Calculated properties

formula  space group  system  theory  remark  result
Si–N bond-breaking step in wet etching of silicon nitride by aqueous H3PO4 (SiF-NH at one corner of a Si4(NH)6 cage cluster, H at the others)  -  3 extra explicit H2O, [etchant] = 1 M, associative pathway  LC-ωPBE-D3(BJ)/SMD//B3LYP-D4  this method missed its lab check  ΔG of the reactant complex vs. separated reactants (25 °C) -3.4 kJ mol⁻¹; Gibbs energy of activation Δ‡G for TS1 measured from the isolated reactants (formation of the Si-O bond, 25 °C) 17.6 kJ mol⁻¹; Gibbs energy change from the separated reactants to the first intermediate (adduct) at 25 °C -30.6 kJ mol⁻¹; Gibbs free energy of the second intermediate (adduct) relative to the separated reactants at 25 °C -35.2 kJ mol⁻¹; Gibbs free energy of the product complex relative to the separated reactants at 25 °C -130.9 kJ mol⁻¹
beta-trisilicon tetranitride  -  Re substituting for Si (Re_Si), total magnetic moment 0 μB for q = -1 and 1 μB for q = -2, metastable configuration at q = -2  HISS  one charge is never the lowest (negative U); this method missed its lab check  (1−/2−) double acceptor level above the valence band 5.63 eV; (1−/2−) double acceptor level below the conduction band 1.00 eV
CH3N(C)CH2CH(CH3)O* + O* -> CH3N(C)CH2CH(CH2)O* + OH* on Ni (111)  -  -  harmonic transition-state theory on RPBE//rev-vdW-DF2  -  base-10 logarithm of the per-site forward rate constant in s⁻¹ at 200 °C and unit coverages -8.3; base-10 logarithm of the per-site forward rate constant in s⁻¹ at 300 °C and unit coverages -4.6; base-10 logarithm of the per-site forward rate constant in s⁻¹ at 400 °C and unit coverages -2.0; log10 of the reverse rate coefficient in s⁻¹ per surface site at 300 °C, for unit coverages of the reacting species 3.6
reaction Ru(acac)* → Ru(CH3C(O)CC(CH3)O)* + H* on Al-terminated RuAl(100)  -  acac: acetylacetonate  harmonic transition-state theory on rev-vdW-DF2  this method missed its lab check on barriers; the barrier may be too low, as DFT didn't follow the whole path  base-10 logarithm of the forward reaction rate constant in s⁻¹ at 200 °C 1.0; base-10 logarithm of the forward reaction rate constant in s⁻¹ at 300 °C 3.2; base-10 logarithm of the forward reaction rate constant in s⁻¹ at 400 °C 4.6; log10 of the reverse rate coefficient in s⁻¹ per surface site at 300 °C, for unit coverages of the reacting species 8.0
amorphous Ga-Zn-O with Ga:Zn = 1:5  -  Zn atom (bonded to 4 O; 3.98 Å from the defect) at an O vacancy holding one H (charge +1; as H on metal; the missing O was bonded to 2 Ga and 1 Zn; nearest metals Ga at 1.7 Å, Zn at 1.8 Å, Ga at 3.0 Å, Zn at 3.5 Å and Zn at 3.5 Å)  r²SCAN  such values missed their lab check; a learned potential made the glass; includes a lasting rearrangement of the glass  ⁶⁷Zn NQCC (C_Q) 25.2 MHz; quadrupolar asymmetry parameter η_Q 0.36
amorphous oxide with a metal composition of In:Ga:Zn = 3:1:2  -  Zn atom (bonded to 4 O; 3.55 Å from the defect) at an O vacancy (charge 0; the missing O was bonded to 3 In and 1 Zn; nearest metals Zn at 1.5 Å, In at 2.0 Å, In at 2.4 Å, In at 2.7 Å and In at 3.4 Å)  r²SCAN  not checked against measurements; a learned potential made the glass; includes a lasting rearrangement of the glass; with the core hole its sign may differ  ΔE_B(Zn 1s, initial state) with respect to the pristine-film Zn average 0.45 eV; initial-state zinc 1s core-electron binding energy minus that of the same atom without the defect 0.02 eV
SrO/BaO superlattice (rock salt, (111) orientation)  -  2/1 cation-layer stacking, stress-free  HSE06 on r²SCAN+rVV10 geometries  not checked against measurements  energy relative to 0.667 rock-salt SrO + 0.333 rock-salt BaO 41.4 meV per formula unit
the reaction CH2C(N)NH* → CH2C(N)N* + H* on Ni/Si-terminated NiSi(111)  -  -  RPBE//rev-vdW-DF2  the surface itself rearranges  activation energy (E_a) relative to the adsorbed reactant state 1.52 eV
the gas-phase oxidative addition IrCp(CO) + CH3OH → IrH(CH3O)Cp(CO)  -  -  ωB97X-D3(BJ)  -  Hirshfeld charge on Ir in the product 0.21 e
wurtzite aluminium nitride  -  migration of the vanadium interstitial, path: the lowest for long-range travel within one plane, charge +2  HSE  depends on the cell's size; a rival form or path lies close; the supercell may bias an open shell's anisotropy; not checked against measurements  lowest principal value of the elastic dipole difference, saddle point minus orientation-averaged ground state (positive = expansive) -1.2 eV; middle eigenvalue of ΔP = P_saddle − ⟨P_ground state⟩, with ⟨ ⟩ the average over orientations (positive for lattice expansion) 0.6 eV; largest principal value of the saddle-point elastic dipole tensor relative to the orientationally averaged ground-state dipole tensor (positive for lattice expansion) 18.1 eV
intergranular diffusion of Cu along the Σ5 (310)[001] symmetrical tilt boundary in fcc Au  -  -  RPBE  the same calculation in r2SCAN missed its lab check; may depend on the cell's width  diffusion barrier of the Cu_AuV_Au pair along [1-30] 0.44 eV
diamond cubic elemental silicon  -  B-Co pair (B_Si–Co_i), charge 0, spin 1, about C3v symmetry, nucleus: Si with 4 Si at 2.35 to 2.37 Å, 4.63 Å from the atom with the most spin, mean of 3 alike  HSE  -  spin density integrated over the atom's Voronoi cell 0.009 electrons; N_s↑ − N_s↓ in the atom's PAW sphere 0.001 electrons; p-projected spin magnetization within the atom's PAW sphere 0.003 electrons
gas-phase reaction P(tBu)3 → PH(tBu)2 + Me2C=CH2  -  -  transition-state theory on r²SCAN-D4//PBE0-D3(BJ)  not checked against measurements  log10 of the high-pressure-limit rate constant in s⁻¹ at 200 °C -13.7; log10 of the high-pressure-limit rate constant in s⁻¹ at 300 °C -8.8; log10 of the high-pressure-limit rate constant in s⁻¹ at 400 °C -5.4
one Mo adatom at the A step of Cu(111), the step with a square microfacet  -  -  transition-state theory on RPBE with r²SCAN+rVV10's prefactor  the same calculation in r2SCAN+rVV10 missed its lab check on barriers; the adatom is metastable, as it's lower once it enters or rearranges the surface; only a scale, as the barrier is under 3 kT  terrace hopping rate per path at 25 °C 2.5e+11 s⁻¹; terrace hopping rate per path at 100 °C 3.3e+11 s⁻¹; terrace hopping rate per path at 250 °C 4.6e+11 s⁻¹; terrace hopping rate per path at 400 °C 5.6e+11 s⁻¹
Se substituting for Pd in freestanding pentagonal-structured monolayer PdSe2  -  -  r²SCAN+rVV10  not checked against measurements  formation energy when neutral (from solid Se and fcc Pd) 1.34 eV; E_f (q = 0, Se-rich) 0.83 eV; E_f (q = 0, Pd-rich) 1.59 eV
HfCo6Ge6  P6/mmm, #191  r2SCAN-optimized geometry  r²SCAN  -  G/A (ballistic) across (0001) 0.724 ×10¹⁵ S/m²; G/A (ballistic) across (10-10) 0.298 ×10¹⁵ S/m²; G/A (ballistic) across (11-20) 0.304 ×10¹⁵ S/m²; G/A (ballistic) across (10-11) 0.443 ×10¹⁵ S/m²
electron-impact ion-pair formation from gas-phase AlH(AsH3) giving Al(AsH3)⁺ and H⁻  -  -  ωB97M-V//ωB97X-D3(BJ)  not checked against measurements; the neutral has a lower form  thermochemical threshold at 0 K 7.52 eV
gaseous MoHCl2  -  name: dichlorohydridomolybdenum  PBE0-D3(BJ)//ωB97X-D3(BJ)  not checked against measurements  ionisation energy (vertical) 8.99 eV; adiabatic IP 8.77 eV; VEA 1.78 eV; adiabatic electron affinity 2.40 eV; anion VDE 2.88 eV
CHCHCHC(a) → CHCHC(a) + CH(a) on the ruthenium (10-11) surface  -  -  harmonic transition-state theory on rev-vdW-DF2  this method missed its lab check on barriers  base-10 logarithm of the forward reaction rate constant in s⁻¹ at 200 °C 5.3; base-10 logarithm of the forward reaction rate constant in s⁻¹ at 300 °C 6.7; base-10 logarithm of the forward reaction rate constant in s⁻¹ at 400 °C 7.6; log10 of the reverse rate coefficient in s⁻¹ per surface site at 300 °C, for unit coverages of the reacting species 1.3
AlBr adsorbed on the (110) facet of Al3Ti with Al as the terminating layer  -  -  detailed balance with unit sticking on optB88-vdW//rev-vdW-DF2  the same calculation in rev-vdW-DF2 missed its lab check on binding energies  log₁₀ of the desorption rate coefficient in s⁻¹ at 200 °C -4.9; log₁₀ of the desorption rate coefficient in s⁻¹ at 300 °C -1.3; log₁₀ of the desorption rate coefficient in s⁻¹ at 400 °C 1.2
P42/nmc ZrO2 containing 6.25 cation% Al, 6.25 cation% Gd and compensating vacancies on 3.12% of O sites  -  fully relaxed, single Zr28Al2Gd2O62 SQS  GGA-PBEsol  the same calculation in r2SCAN+rVV10 missed its lab check; a more distorted form of the stress-free polar phase is lower  ΔE vs. Pca2_1 -58.8 meV per formula unit
gaseous Rh(MeCp)(C2H4)  -  name: (ethylene)(methylcyclopentadienyl)rhodium  binary-encounter-Bethe (BEB) theory on Hartree-Fock orbitals with an ωB97M-V threshold  not checked against measurements; Hartree-Fock's electronic state may differ from DFT's  total electron-impact ionization cross section at 8 eV 0.327 Å²; total electron-impact ionization cross section at 10 eV 0.996 Å²; total electron-impact ionization cross section at 12 eV 2.24 Å²; total electron-impact ionization cross section at 15 eV 4.64 Å²; total electron-impact ionization cross section at 20 eV 9.59 Å²; total electron-impact ionization cross section at 30 eV 17.0 Å²
2H-molybdenum(IV) telluride  -  Si substituting for Te (Si_Te), each chemical potential set to the energy per atom of the pure element  HSE  not checked against measurements  defect formation energy E^f for a mid-gap Fermi level 1.52 eV; stable charge state q at midgap E_F 0.00 e; formation energy (charge 0, Fermi level at VBM) 1.52 eV
EtI adsorbed on TiN(111), with a full layer of O in the places of the next N, and H on one O in three  -  coverage 1.08 per nm², intact  r²SCAN+rVV10  an idealized termination  net atoms-in-molecules (Bader) charge on the adsorbate 0.05 e; adsorbate-induced work-function shift, Δφ 0.05 eV